DFT results

[PET-OMAD-S (machine-learned potential)] Cd2Zn2S3Se (R3m) (remark: without LO-TO splitting): highest zone-center phonon frequency = 324 cm⁻¹
[MACE-MPA-0 (machine-learned potential)] Lu2Hf2O5Se2 (I4/mmm): bulk modulus = 133 GPa